Al4AsP3 (space group P3m1) / r2SCAN+D3(BJ) / electron effective mass 0.33 m0
Ti3PtN (space group Pm-3m) / MACE-MPA-0 (machine-learned potential) / minimum optical phonon frequency ω_min at the Γ point (imaginary modes negative) 97.93 cm-1
NbVW (space group I4mm) / r²SCAN / minimum optical phonon frequency ω_min at the Γ point (imaginary modes negative) 177.4 cm-1
CsKPdICl3 (space group Pm) / HISS / electron effective mass 0.92 m0